r²SCAN predicts that HoNiGe2 in Cmcm (remark: metallic, and in good metals electrons carry most of the heat) has a bulk over shear modulus of 2.59, a longitudinal sound speed of 4.39 km/s, a transverse sound speed of 2.22 km/s, a mean sound speed of 2.49 km/s, a Debye temperature of 286 K and a minimum lattice thermal conductivity of 0.73 W/(m K).